[r²SCAN+rVV10] unsupported (0001) nanosheet of 7 cation layers taken from the wurtzite polymorph of ZnO (P6_3mc), 2×2 cell, with 2 × (OH⁻ added on the positive face and H⁺ added on the negative face), doped with 1 Ca for Zn per 36 Å² cell, dopants in the outermost cation layer at the polarization's negative face (remark: not checked against measurements): mean change on doping in the bond vectors of cation layer 7 (counted from the polarization's positive face) = 0.27 Å